First-principles data

With r²SCAN, we obtain for Ag2GeO3 [Cmc21] an elastic constant (C11) of 102 GPa, an elastic constant (C12) of 66.8 GPa, an elastic constant (C13) of 49.5 GPa, an elastic constant (C22) of 143 GPa, an elastic constant (C23) of 69.5 GPa and an elastic constant (C33) of 104 GPa.
Calculations on Ca5Sn2P6 [#55] with r²SCAN yield an elastic constant (C44) of 17.7 GPa, an elastic constant (C55) of 30.5 GPa and an elastic constant (C66) of 26.5 GPa.
Calculations on C8H6N6NiZn [#15] with r2SCAN+rVV10 yield an elastic constant (C46) of 1.0 GPa.
Calculations on Zr5Sn3Si [#193] with r²SCAN yield an elastic constant (C11) of 230 GPa, an elastic constant (C12) of 71.5 GPa, an elastic constant (C13) of 59.1 GPa, an elastic constant (C33) of 213 GPa and an elastic constant (C44) of 77.7 GPa.
With r2SCAN+rVV10, we obtain for Bi3SbTe2 [#15] (remark: elastically unstable) an elastic constant (C44) of 32.5 GPa, an elastic constant (C55) of 32.2 GPa, an elastic constant (C66) of 15.0 GPa, an elastic constant (C15) of -19.1 GPa, an elastic constant (C25) of 21.1 GPa and an elastic constant (C35) of 0.0 GPa.
Calculations on Cu2AlF6 [Pnnm] with r²SCAN yield an elastic constant (C11) of 52.9 GPa, an elastic constant (C12) of 24.8 GPa, an elastic constant (C13) of 58.1 GPa, an elastic constant (C22) of 88.0 GPa, an elastic constant (C23) of 46.8 GPa and an elastic constant (C33) of 140 GPa.
With r²SCAN, we obtain for Ba3Cu2Si4 [#12] an elastic constant (C44) of 34.2 GPa, an elastic constant (C55) of 38.3 GPa, an elastic constant (C66) of 35.8 GPa, an elastic constant (C15) of 0.0 GPa, an elastic constant (C25) of -5.2 GPa and an elastic constant (C35) of -5.7 GPa.
Calculations on InIr2O6 [#11] with r²SCAN yield an elastic constant (C11) of 215 GPa, an elastic constant (C12) of 154 GPa, an elastic constant (C13) of 143 GPa, an elastic constant (C22) of 331 GPa, an elastic constant (C23) of 179 GPa and an elastic constant (C33) of 331 GPa.
Calculations on BaSnSiS4 [#11] with r2SCAN+rVV10 (remark: elastically unstable) yield an elastic constant (C11) of 34.3 GPa, an elastic constant (C12) of 5.7 GPa, an elastic constant (C13) of 17.7 GPa, an elastic constant (C22) of 86.2 GPa, an elastic constant (C23) of 19.3 GPa and an elastic constant (C33) of 81.6 GPa.
With r²SCAN, we obtain for Sr5TaN5 [#57] an elastic constant (C11) of 140 GPa, an elastic constant (C12) of 41.3 GPa, an elastic constant (C13) of 56.8 GPa, an elastic constant (C22) of 147 GPa, an elastic constant (C23) of 51.0 GPa and an elastic constant (C33) of 132 GPa.
With r2SCAN+rVV10, we obtain for C5H5ON3 [#2] an elastic constant (C44) of 5.8 GPa, an elastic constant (C55) of 24.1 GPa, an elastic constant (C66) of 10.2 GPa, an elastic constant (C14) of -0.1 GPa, an elastic constant (C15) of -18.0 GPa and an elastic constant (C16) of 1.8 GPa.
With r²SCAN, we obtain for Ni6Ga8Si [#148] an elastic constant (C11) of 248 GPa, an elastic constant (C12) of 102 GPa, an elastic constant (C13) of 81.2 GPa, an elastic constant (C33) of 314 GPa, an elastic constant (C44) of 76.8 GPa and an elastic constant (C14) of 0.1 GPa.